Calculated properties

At the DFT-r2SCAN level, tetragonal Th2Cu intermetallic in I4/mcm, No. 140 (remark: metallic, and in good metals electrons carry most of the heat) shows a K/μ of 2.46, a longitudinal elastic wave velocity (v_l) of 3.18 km/s, a speed of sound (transverse waves) of 1.63 km/s, an average speed of sound of 1.83 km/s, a characteristic Debye temperature Θ of 185 K and a κ_L,min of 0.41 W/m-K.

According to DFT-r2SCAN, orthorhombic Ba2N2Si in Cmce, No. 64 (remark: metallic, and in good metals electrons carry most of the heat) has a K/μ of 2.63, a longitudinal elastic wave velocity (v_l) of 3.99 km/s, a speed of sound (transverse waves) of 2.00 km/s, an average speed of sound of 2.25 km/s, a characteristic Debye temperature Θ of 239 K and a κ_L,min of 0.57 W/m-K.

At the r2SCAN+U level, orthorhombic Bi2NiO8Te in Cmmm, No. 65 (remark: metallic, and in good metals electrons carry most of the heat) shows a K/μ of 2.51, a longitudinal elastic wave velocity (v_l) of 5.50 km/s, a speed of sound (transverse waves) of 2.80 km/s, an average speed of sound of 3.14 km/s, a characteristic Debye temperature Θ of 396 K and a κ_L,min of 1.1 W/m-K.

According to DFT-r2SCAN, hexagonal Ca6RuGa2 intermetallic in P-62m, No. 189 (remark: metallic, and in good metals electrons carry most of the heat) has a K/μ of 1.88, a longitudinal elastic wave velocity (v_l) of 4.37 km/s, a speed of sound (transverse waves) of 2.44 km/s, an average speed of sound of 2.71 km/s, a characteristic Debye temperature Θ of 266 K and a κ_L,min of 0.56 W/m-K.

At the DFT-r2SCAN level, orthorhombic Lu3Cu3Ga8 intermetallic in Immm, No. 71 (remark: metallic, and in good metals electrons carry most of the heat) shows a K/μ of 1.85, a longitudinal elastic wave velocity (v_l) of 4.31 km/s, a speed of sound (transverse waves) of 2.42 km/s, an average speed of sound of 2.69 km/s, a characteristic Debye temperature Θ of 314 K and a κ_L,min of 0.78 W/m-K.

According to DFT-r2SCAN, orthorhombic zirconium osmium phosphide ZrOsP in Pnma, No. 62 (remark: metallic, and in good metals electrons carry most of the heat) has a K/μ of 1.95, a longitudinal elastic wave velocity (v_l) of 6.01 km/s, a speed of sound (transverse waves) of 3.32 km/s, an average speed of sound of 3.70 km/s, a characteristic Debye temperature Θ of 442 K and a κ_L,min of 1.1 W/m-K.

According to DFT-r2SCAN, tetragonal lanthanum copper gallium silicide La2Cu4GaSi3 in P-4m2, No. 115 (remark: metallic, and in good metals electrons carry most of the heat) has a K/μ of 1.69, a longitudinal elastic wave velocity (v_l) of 5.41 km/s, a speed of sound (transverse waves) of 3.11 km/s, an average speed of sound of 3.46 km/s, a characteristic Debye temperature Θ of 398 K and a κ_L,min of 0.97 W/m-K.

According to DFT-r2SCAN, rhombohedral Ta3V3Pt2 intermetallic in R32, No. 155 (remark: metallic, and in good metals electrons carry most of the heat) has a K/μ of 2.03, a longitudinal elastic wave velocity (v_l) of 5.07 km/s, a speed of sound (transverse waves) of 2.76 km/s, an average speed of sound of 3.08 km/s, a characteristic Debye temperature Θ of 367 K and a κ_L,min of 0.94 W/m-K.

According to r2SCAN+rVV10, Sr8Bi4OF2 in I4/mmm has a K/μ of 1.53, a longitudinal elastic wave velocity (v_l) of 3.69 km/s, a speed of sound (transverse waves) of 2.18 km/s, an average speed of sound of 2.42 km/s, a characteristic Debye temperature Θ of 233 K and a κ_L,min of 0.47 W/m-K.

According to DFT-r2SCAN, tetragonal BaZnInSn2 intermetallic in I-4m2, No. 119 (remark: metallic, and in good metals electrons carry most of the heat) has a K/μ of 3.37, a longitudinal elastic wave velocity (v_l) of 3.07 km/s, a speed of sound (transverse waves) of 1.42 km/s, an average speed of sound of 1.60 km/s, a characteristic Debye temperature Θ of 155 K and a κ_L,min of 0.35 W/m-K.

At the DFT-r2SCAN level, triclinic Na6Zn(SO4)4·2H2O in P-1, No. 2 shows a K/μ of 1.91, a longitudinal elastic wave velocity (v_l) of 5.14 km/s, a speed of sound (transverse waves) of 2.86 km/s, an average speed of sound of 3.18 km/s, a characteristic Debye temperature Θ of 423 K and a κ_L,min of 1.2 W/m-K.

According to r2SCAN+U, alpha-iron(II) sulphate in Cmcm, No. 63 has a K/μ of 1.78, a longitudinal elastic wave velocity (v_l) of 5.94 km/s, a speed of sound (transverse waves) of 3.37 km/s, an average speed of sound of 3.75 km/s, a characteristic Debye temperature Θ of 492 K and a κ_L,min of 1.4 W/m-K.

According to DFT-r2SCAN, hexagonal titanium aluminum boride Ti2AlB6 in P6/mmm, No. 191 (remark: metallic, and in good metals electrons carry most of the heat) has a K/μ of 1.22, a longitudinal elastic wave velocity (v_l) of 11.0 km/s, a speed of sound (transverse waves) of 6.86 km/s, an average speed of sound of 7.56 km/s, a characteristic Debye temperature Θ of 1102 K and a κ_L,min of 3.3 W/m-K.

According to DFT-r2SCAN, orthorhombic In2Ir2RhSnY3 in Amm2, No. 38 (remark: metallic, and in good metals electrons carry most of the heat) has a K/μ of 3.48, a longitudinal elastic wave velocity (v_l) of 4.11 km/s, a speed of sound (transverse waves) of 1.87 km/s, an average speed of sound of 2.11 km/s, a characteristic Debye temperature Θ of 227 K and a κ_L,min of 0.57 W/m-K.

According to DFT-r2SCAN, orthorhombic TiCoZn2 intermetallic in Pmmn, No. 59 (remark: metallic, and in good metals electrons carry most of the heat) has a K/μ of 2.43, a longitudinal elastic wave velocity (v_l) of 5.19 km/s, a speed of sound (transverse waves) of 2.68 km/s, an average speed of sound of 3.00 km/s, a characteristic Debye temperature Θ of 377 K and a κ_L,min of 1.0 W/m-K.

At the DFT-r2SCAN level, tetragonal strontium iridium platinum germanide Sr2Ir3PtGe4 in P-4m2, No. 115 (remark: metallic, and in good metals electrons carry most of the heat) shows a K/μ of 3.76, a longitudinal elastic wave velocity (v_l) of 4.06 km/s, a speed of sound (transverse waves) of 1.80 km/s, an average speed of sound of 2.03 km/s, a characteristic Debye temperature Θ of 227 K and a κ_L,min of 0.60 W/m-K.

According to r2SCAN+rVV10, tetragonal Cl5Cs2FGe in I4mm, No. 107 has a K/μ of 1.85, a longitudinal elastic wave velocity (v_l) of 2.73 km/s, a speed of sound (transverse waves) of 1.53 km/s, an average speed of sound of 1.70 km/s, a characteristic Debye temperature Θ of 166 K and a κ_L,min of 0.35 W/m-K.

At the r2SCAN+rVV10 level, C10H12ClN3O in P-1 shows a K/μ of 2.76, a longitudinal elastic wave velocity (v_l) of 3.80 km/s, a speed of sound (transverse waves) of 1.88 km/s, an average speed of sound of 2.11 km/s, a characteristic Debye temperature Θ of 300 K and a κ_L,min of 0.96 W/m-K.

At the r2SCAN+rVV10 level, C6H9AsO6 in R3c shows a K/μ of 2.77, a longitudinal elastic wave velocity (v_l) of 3.06 km/s, a speed of sound (transverse waves) of 1.51 km/s, an average speed of sound of 1.70 km/s, a characteristic Debye temperature Θ of 234 K and a κ_L,min of 0.73 W/m-K.

At the DFT-r2SCAN level, orthorhombic ordered Mg0.5Cd0.5S in Pna2_1, No. 33 shows a K/μ of 3.19, a longitudinal elastic wave velocity (v_l) of 4.94 km/s, a speed of sound (transverse waves) of 2.32 km/s, an average speed of sound of 2.62 km/s, a characteristic Debye temperature Θ of 270 K and a κ_L,min of 0.64 W/m-K.

According to r2SCAN+rVV10, rhombohedral C8H10CuNS in R3, No. 146 has a K/μ of 2.16, a longitudinal elastic wave velocity (v_l) of 3.33 km/s, a speed of sound (transverse waves) of 1.78 km/s, an average speed of sound of 1.99 km/s, a characteristic Debye temperature Θ of 278 K and a κ_L,min of 0.84 W/m-K.

At the r2SCAN+U level, titanite-type MnO5Si2 shows a K/μ of 2.22, a longitudinal elastic wave velocity (v_l) of 7.91 km/s, a speed of sound (transverse waves) of 4.19 km/s, an average speed of sound of 4.69 km/s, a characteristic Debye temperature Θ of 654 K and a κ_L,min of 2.0 W/m-K.

According to r2SCAN+rVV10, tetragonal potassium neodymium telluride KNdTe4 in P4/nbm, No. 125 has a K/μ of 1.56, a longitudinal elastic wave velocity (v_l) of 3.16 km/s, a speed of sound (transverse waves) of 1.86 km/s, an average speed of sound of 2.06 km/s, a characteristic Debye temperature Θ of 188 K and a κ_L,min of 0.36 W/m-K.

At the DFT-r2SCAN level, monoclinic Sr3LaPt2 intermetallic in C2/m, No. 12 (remark: metallic, and in good metals electrons carry most of the heat) shows a K/μ of 2.11, a longitudinal elastic wave velocity (v_l) of 2.72 km/s, a speed of sound (transverse waves) of 1.46 km/s, an average speed of sound of 1.63 km/s, a characteristic Debye temperature Θ of 147 K and a κ_L,min of 0.29 W/m-K.